{"compound": "nickel monoaluminide (NiAl)", "space_group": "Pm-3m, #221", "system": "nickel-site rhenium", "method": "DFT-r2SCAN", "remark": "not checked against measurements", "solution energy of Re relative to bulk Re and bulk Ni [eV]": 1.32}
{"compound": "vanadium nitride (VN)", "space_group": "P-6m2, #187", "system": "vanadium-site yttrium, rich limits from the elemental reference phases or the onset of spontaneous vacancy formation, neglecting secondary compound phases", "method": "RPBE on r²SCAN geometries", "remark": "not checked against measurements; a structure wasn't relaxed in its final electronic state", "Y impurity formation energy in the V-rich limit, referenced to bulk Y [eV]": 3.52, "Y impurity formation energy in the N-rich limit, referenced to bulk Y [eV]": 1.58}
{"compound": "hafnium carbide (HfC)", "space_group": "Fm-3m, #225", "system": "carbon-site rhodium", "method": "optB86b-vdW on r²SCAN geometries", "remark": "not checked against measurements", "Rh impurity formation energy, referenced to bulk Rh and diamond [eV]": 4.88}
{"compound": "dimolybdenum nitride (Mo2N)", "space_group": "I4_1/amd, #141", "system": "molybdenum-site sodium", "method": "PBEsol on r²SCAN geometries", "remark": "not checked against measurements; the host's order may not be its lowest; the perfect host can distort, which makes this less sure; may not be converged with the cell's size", "solution energy of Na relative to bulk Na and bulk Mo [eV]": 0.67}
{"compound": "amorphous Y2O3", "system": "one Ar atom, at one cell's lowest site, centred 1.41 Å from the nearest atom of the undisturbed glass, closest contact Ar to Y 2.78 Å", "method": "r²SCAN+rVV10", "remark": "not checked against measurements; a learned potential made the glass; bonds of the glass change", "solution energy (relative to the free gas, negative if bound) [eV]": 1.30, "solution-energy zero-point correction ΔE_ZPE [eV]": 0.03}
{"compound": "interstitial Ir in amorphous MgSiO3", "system": "q = +1 e, Fermi level in mid-gap, arithmetic mean over the global-minimum sites of the cells", "method": "DFT-r2SCAN", "remark": "not checked against measurements; a learned potential made the glass; the glass settled further in some cells", "solution energy with respect to elemental bulk Ir [eV]": 4.17, "solution energy relative to a free Ir atom [eV]": -2.94}
{"compound": "Ni2Al3", "space_group": "P-3m1, #164", "system": "aluminum-site magnesium, most favorable crystallographically distinct site, rich conditions limited only by the pure elements or spontaneous vacancies, no other intermetallics or compounds included", "method": "DFT-r2SCAN", "remark": "not checked against measurements", "Mg impurity formation energy in the Ni-rich limit, referenced to bulk Mg [eV]": 0.09, "Mg impurity formation energy in the Al-rich limit, referenced to bulk Mg [eV]": 1.16}
{"compound": "nickel disilicide (NiSi2)", "space_group": "Fm-3m, #225", "system": "silicon-site cadmium, rich limits from the elemental reference phases or the onset of spontaneous vacancy formation, neglecting secondary compound phases", "method": "optB86b-vdW on r²SCAN geometries", "remark": "not checked against measurements", "Cd impurity formation energy in the Ni-rich limit, referenced to bulk Cd [eV]": 0.17, "Cd impurity formation energy in the Si-rich limit, referenced to bulk Cd [eV]": 0.66}